La2CoAlO6 (R-3), at 600 K; r2SCAN+U; median mean free path of heat carriers: 1.3 nm; median speed of heat-carrying phonons: 2.7 km s⁻¹; median phonon lifetime (heat-carrying modes): 0.48 ps
RhSbS (Pca2₁, No. 29), at 600 K; DFT-r2SCAN; median mean free path of heat carriers: 62 nm; median speed of heat-carrying phonons: 2.9 km s⁻¹; median phonon lifetime (heat-carrying modes): 17 ps
O3-KCrS₂, at 300 K; DFT-r2SCAN; median mean free path of heat carriers: 24 nm; median speed of heat-carrying phonons: 3.0 km s⁻¹; median phonon lifetime (heat-carrying modes): 7.3 ps
scheelite-type CaMoO4 (I41/a), at 300 K; DFT-r2SCAN; median mean free path of heat carriers: 12 nm; median speed of heat-carrying phonons: 2.8 km s⁻¹; median phonon lifetime (heat-carrying modes): 4.1 ps
Sr₃SnSe₄ (Pmm2, No. 25), at 300 K; r2SCAN+rVV10; median mean free path of heat carriers: 11 nm; median speed of heat-carrying phonons: 1.9 km s⁻¹; median phonon lifetime (heat-carrying modes): 5.4 ps
BaSrAg2P2 (P-3m1), at 300 K; r2SCAN+rVV10; median mean free path of heat carriers: 22 nm; median speed of heat-carrying phonons: 2.0 km s⁻¹; median phonon lifetime (heat-carrying modes): 12 ps
In₂Te₂Se (Cc, No. 9), at 600 K; r2SCAN+rVV10; median mean free path of heat carriers: 23 nm; median speed of heat-carrying phonons: 1.5 km s⁻¹; median phonon lifetime (heat-carrying modes): 14 ps
BaZnCr₂O₈ (R3̄, No. 148), at 300 K; DFT-r2SCAN; median mean free path of heat carriers: 12 nm; median speed of heat-carrying phonons: 2.2 km s⁻¹; median phonon lifetime (heat-carrying modes): 4.4 ps